First-principles data

We ran RPBE on La2Bi [I4/mmm] and found that its DOS near EF (about ±0.4 eV) is 1.220 states/eV per atom.